Computed values

[ωB97M-V/SMD//B3LYP-D4] first transition state in the aqueous cleavage of the Sn-N bond of Sn(OH)3-NHSn(OH)3 (a cluster model of the oxidised surface of a nitride of Sn) by H2O2 (keeping its O-O bond), 3 further explicit waters, etchant at 1 mol/L, a path on which the metal first binds the new group; at this point: Sn-O forms and H transfer: WBI of the Sn–N bond to the leaving group = 0.57, q_IAO(central Sn) = 1.94 e, IAO charge on the leaving N = -0.94 e, Wiberg bond index of the forming Sn–O bond = 0.08
[rev-vdW-DF2] bare NiAl(110), ordered monolayer of the phosphonic acid C6H7O3P (R-PO(OH)2 → RPO3* + H2, R = phenyl) (remark: not checked against measurements; a small difference, which magnifies errors; at one density or more, the molecules pull a cation off the surface, and may etch it): energy change per molecule added on taking the packing density from 3.46 to 4.33 per nm² (negative if energy is released) = -0.3 eV
[B2GP-PLYP-D3(BJ)//ωB97X-D3(BJ)] gaseous Sb(SiMe3)Cl2, name: dichloro(trimethylsilyl)antimony (remark: not checked against measurements): IE_v = 8.50 eV, adiabatic IE = 8.03 eV, vertical electron affinity = 0.28 eV, electron affinity (adiabatic) = 1.73 eV, vertical detachment energy of the anion = 3.40 eV
[DFT (PBEsol)] NH₂/NH-terminated β-Si₃N₄(0001) (6.0 NH₂ nm⁻², 6.0 NH nm⁻²), band of the symmetric N-H stretch of weakly hydrogen-bonded NH2 bonded to Si (5 modes per cell) at the reacting site before the step N-MoF5* + N2H4 → N-MoF4(NHNH2)* + HF (earlier: MoF6 binds at N-H and loses F as HF; one surface proton had also moved), 1.5 nm² cell (remark: not checked against measurements): integrated IR absorption intensity per cell, polarised along the surface normal = 23 km/mol